Simulation summary

Crystal & System & Theory & Remark & Result \\
\hline
OH-terminated α-cristobalite SiO2(101) bearing 4.9 single Si–OH groups per square nanometer & C atom (in C8H20MoN3; bonded to N and 3 C; one of 2 alike) of the adsorbed product of the step O-Mo(NtBu)2(NMe2)* + NH3 → O-Mo(NtBu)2(NH2)* + HNMe2 (earlier: Mo(NtBu)2(NMe2)2 binds at O-H and loses NMe2 as HNMe2), coverage = 0.61/nm2 & HSE06 ΔSCF on r2SCAN+rVV10 geometries & not checked against measurements; the product may have lower forms & core-level C 1s binding-energy shift (relative to C bonded to N and 3 C in gaseous Mo(NtBu)2(NMe2)2) 0.48 eV \\
non-crystalline Al2O3 carrying 7.2 OH per nm² of surface & C atom (bonded to 3 H and Ga; one of 3 alike) of intact adsorbed GaMe3, coverage = 0.90/nm2 & PBEsol ΔSCF on r2SCAN+rVV10 geometries & not checked against measurements; one small patch, and a learned potential made the glass; the surface is metastable, as it has a lower form; a bond of the surface opens & C 1s CLS (ref.: C bonded to 3 H and Ga in GaMe3 gas) -1.45 eV \\
bare Ru(0001) slab & C atom (in C6H18N3Si; bonded to 3 H and N; C-N 1.45 Å) of reacted SiH(NMe2)3 (split into C6H18N3Si (on Ru) and H (on Ru)), coverage = 0.99/nm2 & r2SCAN ΔSCF on r2SCAN+rVV10 geometries & not checked against measurements; other products may be lower; the hole is probably overscreened in this small cell & C 1s binding energy shift with respect to C bound to 3 H and one N in gaseous tris(dimethylamino)silane after addition of the adsorbate-free substrate's work function -0.62 eV; final-state (screening) part of the C 1s shift (relative to C bonded to 3 H and N in gaseous SiH(NMe2)3, after adding the adsorbate-free surface's work function) -1.80 eV \\
bare Mo(110) slab & C atom (in C8H10O2Ru; bonded to 3 H and C; one of 2 alike) of the adsorbed product of the step Ru(dmbd)(CO)3 → Ru(dmbd)(CO)2* + CO* (dmbd = 2,3-dimethylbutadiene), coverage = 0.89/nm2 & RPBE ΔSCF on r2SCAN+rVV10 geometries & not checked against measurements; the product may have lower forms; a charge-transfer final state, so the main line may lie higher & core-level C 1s binding-energy shift (relative to C bonded to 3 H and C in gaseous Ru(dmbd)(CO)3, after adding the adsorbate-free surface's work function) -1.49 eV \\
hydroxylated m-HfO2(-111) slab with 2.3 singly coordinated and 2.3 bridge-bonded OH groups per nm² of surface & C atom (in C6H15HfN2; bonded to 3 H and C; C-C 1.51 Å) of the adsorbed product of the step O-Hf(NEtMe)3* → O-Hf(NEtMe)(NMeCHMe)* + HNEtMe (earlier: Hf(NEtMe)4 binds at O-H and loses NEtMe as HNEtMe), coverage = 0.76/nm2 & PBEsol ΔSCF on r2SCAN+rVV10 geometries & not checked against measurements; the product may have lower forms & carbon 1s core-electron binding energy shift (ΔCEBE) from the C site with 3 H and one C as bonded neighbours in an isolated TEMAH molecule -0.54 eV \\